First-principles data

## NiPt₃GeSi₃ (space group Pm, no. 6), -3.6% biaxial strain in the (010) plane
DFT (PBE) results
maximum first-shell bond length around nickel: 2.937 Å
strain component in the direction normal to (010): 4.094 %

## RuNiGe₂ (space group Pmc2₁, no. 26)
r2SCAN meta-GGA results
maximum first-shell bond length around nickel: 2.482 Å

## Pt3NiSi4 (space group Pm), -1.5% biaxial strain in the (001) plane
DFT (PBE) results
maximum first-shell bond length around nickel: 2.892 Å
strain component in the direction normal to (001): 1.580 %

## FeMnPtNi (space group Pmmm), +1% biaxial strain in the (001) plane
DFT (PBEsol) results
maximum first-shell bond length around nickel: 2.607 Å
strain component in the direction normal to (001): -1.014 %

## Fe₇Ni (space group C2/m, no. 12), +1.6% uniaxial strain along [100]
DFT (PBE) results
maximum first-shell bond length around nickel: 2.513 Å
average transverse strain: -0.402 %

## SrZrNi₄P₄ (space group C2/m, no. 12), at 3 GPa
DFT (PBEsol) results
maximum first-shell bond length around nickel: 2.332 Å
(V − V0)/V0: -1.813 %

## Mn₂FeNi₉ (space group Cmmm, no. 65), -1% biaxial strain in the (001) plane
DFT (PBEsol) results
maximum first-shell bond length around nickel: 2.493 Å
strain component in the direction normal to (001): 1.083 %

## Ni₃Pd (space group Cmmm, no. 65), at 16 GPa
DFT (PBE) results
maximum first-shell bond length around nickel: 3.040 Å
(V − V0)/V0: -7.268 %

## CoNi₂Si₆ (space group Immm, no. 71), +0.75% biaxial strain in the (001) plane
DFT (PBEsol) results
maximum first-shell bond length around nickel: 2.332 Å
strain component in the direction normal to (001): -0.512 %

## MnP-type NiSi
DFT (PBE) results
maximum first-shell bond length around nickel: 2.701 Å

## Ni₃Al₄ (space group C2/m, no. 12), -2.4% biaxial strain in the (100) plane
DFT (PBEsol) results
maximum first-shell bond length around nickel: 2.513 Å
strain component in the direction normal to (100): 3.118 %

## MnP-type NiGe, +1.6% biaxial strain in the (001) plane
DFT (PBE) results
maximum first-shell bond length around nickel: 2.835 Å
strain component in the direction normal to (001): -1.720 %